trigonal Ca2RaAs2 in P-3m1, (11-20) facet, 7.3 Å film | PET-MAD-S 1.6+D3(BJ) (machine-learned potential) | γ_surf 0.9 J/m²